Calculated properties

Within DFT (PBEsol), a neutral vacant Co site (site 7 of 7) in orthorhombic Co13V3 (Amm2) (32-atom cell) (remark: doubtful: the average over energy may be far from the value at the Fermi level itself, and can even change the other way) is found to have an electron spin polarization in an energy window around EF of -27.06 %.
Within SOGGA, a Fe dopant on a Mn site in Heusler Co2MnGe (1 in 8) (remark: doubtful: the average over energy may be far from the value at the Fermi level itself, and can even change the other way) is found to have an electron spin polarization in an energy window around EF of 46.64 %.
Within DFT (PBEsol), a (110)-oriented surface of tetragonal Co4ZrHf5 (P4/mmm) (6.7 Å film) (remark: doubtful) is found to have an electron spin polarization in an energy window around EF of 3.24 %.
The (110) surface of Pt3Ni5 (P4/mmm) (3.8 Å film) was studied in DFT (PBEsol), where its electron spin polarization in an energy window around EF equals -61.29 % and its largest local spin magnetic moment μ_spin equals 0.822 μB.
A (110)-oriented surface of tetragonal Al5Cu2Ni2Co (P4mm) (8.2 Å film) was studied in DFT (r2SCAN) (remark: doubtful), where its electron spin polarization in an energy window around EF equals 1.92 %.
A neutral Mn vacancy in Sr2MnFeO6 (P4/mmm) (40-atom cell) was studied in DFT (r2SCAN) (remark: doubtful), where its electron spin polarization in an energy window around EF equals 37.08 %.
An atomically thin sheet of monoclinic NiMnS4 (C2/m) (2 layers) was studied in r2SCAN+rVV10 (remark: doubtful), where its electron spin polarization in an energy window around EF equals 4.85 %.
A (010)-oriented surface of orthorhombic Zn5Pt6Mn (Cmmm) (6.0 Å film) was studied in hybrid DFT (HSE06) (remark: not the ground state), where its electron spin polarization in an energy window around EF equals 15.19 % and its largest local spin magnetic moment μ_spin equals 4.276 μB.
Within DFT (r2SCAN), a Zr dopant on a Sc site in monoclinic Cu2ScO4 (C2/c) (1 in 4) is found to have an electron spin polarization in an energy window around EF of 94.08 %, a total spin moment ms of the cell of 5 μB and a largest local spin magnetic moment μ_spin of 0.454 μB.
Within hybrid DFT (HSE06), a (110)-oriented surface of tetragonal NiPt2CoFe4 (P4mm) (9.4 Å film) (remark: doubtful) is found to have an electron spin polarization in an energy window around EF of -1.54 %.
A neutral O vacancy (5-fold site) in Ca6VO8 (I4/mmm) (30-atom cell) was studied in DFT (r2SCAN), where its electron spin polarization in an energy window around EF equals 99.65 %, its total spin moment ms of the cell equals 4.001 μB and its largest local spin magnetic moment μ_spin equals 1.603 μB.
A (101)-oriented surface of tetragonal TlCo2Se2 (I4/mmm) (10.9 Å film) was studied in hybrid DFT (HSE06) (remark: doubtful), where its electron spin polarization in an energy window around EF equals 99.44 %.
Within HSE03, a Na dopant on an In site in hexagonal InNi3 (P63/mmc) (1 in 6) (remark: doubtful: the average over energy may be far from the value at the Fermi level itself, and can even change the other way) is found to have an electron spin polarization in an energy window around EF of -31.72 %.
Within r2SCAN+rVV10, a neutral Al vacancy (12-fold site) in CoAl3 (Cmcm) (24-atom cell) is found to have an electron spin polarization in an energy window around EF of -7.44 %, a total spin moment ms of the cell of 2.167 μB and a largest local spin magnetic moment μ_spin of 0.500 μB.
orthorhombic Ga3Mn8Ge (Amm2) was studied in DFT (r2SCAN), where its electron spin polarization in an energy window around EF equals -40.47 %, its largest local spin magnetic moment μ_spin equals 3.925 μB and its Mn2Ge–Mn2Ga mixing energy (I4/mmm endmembers as reference) equals 6.695 meV atom⁻¹.
Within DFT (PBEsol), a (110)-oriented surface of tetragonal Ga2NiRh3 (P4/mmm) (4.2 Å film) is found to have an electron spin polarization in an energy window around EF of -12.94 % and a largest local spin magnetic moment μ_spin of 0.587 μB.
Si substituting for Fe (4-fold site) in Fe3O4 (I41/amd) (1 in 12) was studied in DFT (r2SCAN), where its electron spin polarization in an energy window around EF equals -99.90 %, its total spin moment ms of the cell equals 50 μB and its largest local spin magnetic moment μ_spin equals 4.036 μB.
MoCuO4-III was studied in DFT (PBEsol) (remark: not the ground state), where its electron spin polarization in an energy window around EF equals -15.22 % and its largest local spin magnetic moment μ_spin equals 0.539 μB.
A Cr dopant on an Ag site in α′-InAg3 (Pm-3m) (1 in 24) was studied in hybrid DFT (HSE06), where its electron spin polarization in an energy window around EF equals -0.55 % and its largest local spin magnetic moment μ_spin equals 4.278 μB.
cubic OsRb2F6 (Fm-3m) was studied in r2SCAN+D3(BJ)-ATM (remark: doubtful: the run may have ended in a false, metastable or unconverged electronic or spin state), where its electron spin polarization in an energy window around EF equals -100 %.
Within DFT (PBEsol), a (100)-cut slab of CuAuZr (about 8 Å thick, with Pt for the outermost Au) is found to have an electron spin polarization in an energy window around EF of 10.48 %.
The (10-11) surface of Fe2CoNi2 (R-3m) (8.5 Å film) was studied in DFT (r2SCAN), where its electron spin polarization in an energy window around EF equals -62.07 % and its largest local spin magnetic moment μ_spin equals 3.147 μB.
Within DFT (r2SCAN), a vanadium dopant on a Cr site in tetragonal NiMn2Cr (P4/mmm) (1 in 8) (remark: doubtful: the average over energy may be far from the value at the Fermi level itself, and can even change the other way) is found to have an electron spin polarization in an energy window around EF of -9.53 %.
The (100) surface of MnAuZn2 (I-4m2) (4.0 Å film) was studied in HSE12s (remark: doubtful), where its electron spin polarization in an energy window around EF equals 4.12 %.